Computed values

P21/c monoclinic phase of Hf0.25Zr0.75O2 with Ca dopants at 3.12% of cation sites and charge-neutralizing O vacancies at 1.56% of sites, fully relaxed, single Zr24Hf7CaO63 SQS by r2SCAN+rVV10 → mass density 6.641 g/cc, effective polar phonon frequency ω_eff 346 cm-1
fluorinated β-Ga2O3(010), with 2.9 terminal F and 8.7 bridging F per nm², surface Ga atom (bonded to 2 O and 3 F; 1.2 Å below the surface's top heavy atom; one of 4 alike) by r2SCAN ΔSCF on r2SCAN+rVV10 geometries (remark: its lab check passed, but had no case like this; the surface is metastable, as it has a lower form; its calibration, in a metal, may not carry over) → E_B(Ga 2p3/2) (E_vac = 0, calibrated to one experimental line) 1125.61 eV
the gas-phase dissociative ionization e⁻ + GaClI2 → GaI2 + Cl⁺ + 2 e⁻ by B2GP-PLYP-D3(BJ)//ωB97X-D3(BJ) (remark: not checked against measurements) → thermochemical onset at 0 K 16.83 eV
Ni(CH2CHCH2)Cp adsorbed on Si-terminated NiSi2(111) by detailed balance with unit sticking on r2SCAN+rVV10//rev-vdW-DF2 (remark: the same calculation in rev-vdW-DF2 missed its lab check on binding energies) → lg(k_des/s⁻¹) at T = 200 °C -1.7, lg(k_des/s⁻¹) at T = 300 °C 1.7, lg(k_des/s⁻¹) at T = 400 °C 4.1
cleavage of one H atom from adsorbed CH3CH2C to form CH3CHC* and H* on the Sc/Si termination of ScSi(010) (axes chosen so that c < a < b) by harmonic transition-state theory on optB88-vdW//rev-vdW-DF2 (remark: the same calculation in rev-vdW-DF2 missed its lab check on barriers; the program warned about an electronic state) → log10 of the forward rate constant in s⁻¹ at 200 °C 7.5, log10 of the forward rate constant in s⁻¹ at 300 °C 8.4, log10 of the forward rate constant in s⁻¹ at 400 °C 9.2
amorphous oxide with a metal composition of In:Ga:Zn = 1:3:2, Zn atom (bonded to 4 O; 3.60 Å from the defect) at an O vacancy holding one H (charge +1; as H on metal; the missing O was bonded to 2 Ga and 1 Zn; nearest metals Ga at 2.0 Å, Ga at 2.0 Å, Zn at 2.9 Å, Ga at 3.2 Å and Ga at 3.3 Å) by r2SCAN meta-GGA (remark: not checked against measurements; a learned potential made the glass; without the cell's charged background, about 0.2 eV higher per unit of positive charge; with the core hole its sign may differ) → Zn 1s binding energy shift in the initial-state approximation, relative to the Zn mean in the pristine film -0.24 eV, Zn 1s binding energy shift in the initial-state approximation, relative to the same atom without the defect 0.20 eV
clean anatase TiO2(101), Cl atom (bonded to Ti of the surface) of the adsorbed product of the step MoO2Cl* → MoO2* + Cl* (earlier: MoO2Cl2 dissociates at its bond to Cl), surface concentration Γ = 0.86 nm⁻² by r2SCAN ΔSCF on r2SCAN+rVV10 geometries (remark: its lab check passed, but had no case like this; the product may have lower forms) → chlorine 2p3/2 ionisation energy referred to the adsorbate-free surface's vacuum level after calibration against a single measured line 203.08 eV
reaction Mo(OH)* + H* → Mo* + H2O* on Mo/Si-terminated tetragonal MoSi2(110) by r2SCAN+rVV10//rev-vdW-DF2 (remark: this method puts whole depositions too far uphill) → surface reaction energy ΔE, each adsorbate in its own cell 1.01 eV
the aqueous equilibrium [Al(H2O)6]³⁺ + Br⁻ ⇌ [AlBr(H2O)5]²⁺ + H2O by PBE0-D3(BJ)/SMD//B3LYP-D4 with 12 explicit outer waters (remark: the same calculation in ωB97M-V/SMD missed its lab check; the method's mean absolute error on like measurements is 2.2 log units) → common logarithm of the equilibrium binding constant at 25 °C -6.9
gaseous Zn(hfac), name: (hexafluoroacetylacetonato)zinc by ωB97M-V//ωB97X-D3(BJ) (remark: not checked against measurements) → EA (adiabatic) 2.42 eV
one Co atom on free-standing monolayer 1T-ZrS2 with two S vacancies, one in each face and as close as they can be by rev-vdW-DF2 on r2SCAN+rVV10 geometries (remark: not checked against measurements; the empty opening is metastable) → ΔE‡ for passage through the sheet, relative to the landing site 1.61 eV
step Si(CH3)3(NHSi(NH2)3) + HF → Si(CH3)3(NH2) + SiF(NH2)3 in aqueous medium, in pure water, 1 M undissociated molecules, continuum solvation only by PBE0-D3(BJ)/SMD//B3LYP-D4 (remark: checked against only a few measurements; the continuum hydrates HF too weakly) → G(products) − G(reactants) at 25 °C -83.1 kJ mol⁻¹
amorphous oxide with a metal composition of In:Ga:Zn = 1:1:2, O atom (bonded to 1 In, 1 Ga and 2 Zn; 2.72 Å from the defect) at an O vacancy holding one H (charge +1; as H on metal; the missing O was bonded to 1 In and 3 Zn; nearest metals Zn at 1.8 Å, In at 2.1 Å, Zn at 2.3 Å, Zn at 2.5 Å and Zn at 3.6 Å) by r2SCAN meta-GGA (remark: not checked against measurements; a learned potential made the glass; without the cell's charged background, about 0.2 eV higher per unit of positive charge; with the core hole its sign may differ) → O 1s binding energy shift in the initial-state approximation, relative to the O mean in the pristine film 0.65 eV, O 1s binding energy shift in the initial-state approximation, relative to the same atom without the defect 0.52 eV
a-SiO2 with a surface OH coverage of 4.1 per nm², reaction O-[C3H9Si]* + HfCpCl3 → O-Hf(C5H5)Cl2* + [C3H9Si]Cl (HfCpCl3 = trichloro(cyclopentadienyl)hafnium) at a full inhibitor layer of (dimethylamino)trimethylsilane (bound by SiMe3(NMe2) + H* → SiC3H9* + C2H7N; 2.8 per nm²), less one molecule per cell,, cell footprint 1.45 nm², gas pressure set to 10 Pa by transition-state theory on r2SCAN+rVV10 (remark: not checked against measurements; one patch of a glass that a learned potential made; the slab has a lower form; with estimated vibrations) → log10 of the net rate per site in s⁻¹ at 150 °C, ignoring competing reactions -15.8, log10 of the net rate per site in s⁻¹ at 250 °C, ignoring competing reactions -13.2, log10 of the net rate per site in s⁻¹ at 350 °C, ignoring competing reactions -11.4
gas-phase reaction MoO2F2 + CH3OH → MoO2(CH3O)F + HF by ωB97M-V//ωB97X-D3(BJ) (remark: this method missed its lab check on activation energies) → activation enthalpy ΔH‡ at 298 K for the singlet pathway from isolated reactants 7.7 kJ mol⁻¹
gas-phase reaction Fe(C6H6)(C4H6) → Fe(C6H6) + butadiene, C4H6: butadiene by a collision-limit estimate on r2SCAN-D4//PBE0-D3(BJ) (remark: not checked against measurements; the functionals disagree widely) → log10 of an upper bound on the high-pressure rate constant in s⁻¹ at 200 °C -9.1, log10 of an upper bound on the high-pressure rate constant in s⁻¹ at 300 °C -4.0, log10 of an upper bound on the high-pressure rate constant in s⁻¹ at 400 °C -0.5